Calculated properties

We ran r²SCAN on potassium molybdenum fluoride (KMoF4) (Fdd2) and found that its largest altermagnetic band splitting is 0.04 eV, its mean altermagnetic spin-splitting energy ⟨ΔE⟩ is 0.010 eV and its energy by which the lowest altermagnetic ordering is favored over its best non-AM competitor is 11.1 meV per magnetic atom.
When MnCl2 (I-42d) is calculated with r²SCAN+U+rVV10, the largest altermagnetic band splitting is 0.10 eV and the energy by which the lowest altermagnetic ordering is favored over its best non-AM competitor is 11.3 meV per magnetic atom.
When KMn2AsTe (I4mm) is calculated with r²SCAN, the largest altermagnetic band splitting is 0.77 eV, the mean altermagnetic spin-splitting energy ⟨ΔE⟩ is 0.312 eV and the energy by which the lowest altermagnetic ordering is favored over its best non-AM competitor is 3.1 meV per magnetic atom.
When potassium iron fluoride (KFe2F6) (Imma) is calculated with r²SCAN+U, the largest altermagnetic band splitting is 0.06 eV, the mean altermagnetic spin-splitting energy ⟨ΔE⟩ is 0.018 eV and the energy by which the lowest altermagnetic ordering is favored over its best non-AM competitor is 0.3 meV per magnetic atom.
We ran r²SCAN+U on nickel gallium vanadium oxide (NiGaVO5) (C2/c) and found that its largest altermagnetic band splitting is 0.24 eV, its mean altermagnetic spin-splitting energy ⟨ΔE⟩ is 0.052 eV and its energy by which the lowest altermagnetic ordering is favored over its best non-AM competitor is -0.1 meV per magnetic atom.
When RbMn2PTe (I4mm) is calculated with r²SCAN, the largest altermagnetic band splitting is 0.91 eV, the mean altermagnetic spin-splitting energy ⟨ΔE⟩ is 0.335 eV and the energy by which the lowest altermagnetic ordering is favored over its best non-AM competitor is 2.6 meV per magnetic atom.
We ran r²SCAN on barium nickel sulfide (BaNiS2) (I2_12_12_1) and found that its largest altermagnetic band splitting is 0.27 eV, its mean altermagnetic spin-splitting energy ⟨ΔE⟩ is 0.052 eV and its energy by which the lowest altermagnetic ordering is favored over its best non-AM competitor is 20.0 meV per magnetic atom.
We ran r²SCAN on lanthanum copper oxide (La2Cu2O5) (P2/c) and found that its largest altermagnetic band splitting is 0.30 eV, its mean altermagnetic spin-splitting energy ⟨ΔE⟩ is 0.104 eV and its energy by which the lowest altermagnetic ordering is favored over its best non-AM competitor is -13.6 meV per magnetic atom.
When cesium silver fluoride (CsAg2F5) (I4_1md) is calculated with r²SCAN, the largest altermagnetic band splitting is 0.18 eV, the mean altermagnetic spin-splitting energy ⟨ΔE⟩ is 0.035 eV and the energy by which the lowest altermagnetic ordering is favored over its best non-AM competitor is 35.4 meV per magnetic atom.
When NaMnCl3 (R3c) is calculated with r²SCAN+U+rVV10, the largest altermagnetic band splitting is 0.11 eV and the energy by which the lowest altermagnetic ordering is favored over its best non-AM competitor is 8.4 meV per magnetic atom.
We ran r²SCAN+U+rVV10 on Co2(PO4)F (I4_1/amd) and found that its largest altermagnetic band splitting is 0.24 eV, its mean altermagnetic spin-splitting energy ⟨ΔE⟩ is 0.057 eV and its energy by which the lowest altermagnetic ordering is favored over its best non-AM competitor is 3.5 meV per magnetic atom.
We ran r²SCAN+U on tantalum vanadium oxide (Ta2VO6) (P4_2/mnm) and found that its largest altermagnetic band splitting is 0.27 eV and its mean altermagnetic spin-splitting energy ⟨ΔE⟩ is 0.082 eV.